DFT results

According to PBEsol, BAl2P2As (P3m1) has a C13 of 46.38 GPa, a C33 of 232.7 GPa, a C44 of 41.46 GPa, a Hill-averaged Poisson ratio of 0.259, an empirically predicted hardness HV of 8.176 GPa and a longitudinal sound velocity vl (polycrystalline) of 7.367 km/s.
At the PBEsol level, HfSn₂O₆ (hafnium tin oxide) (#162) shows a mean atomic volume of 12.1 A^3/atom.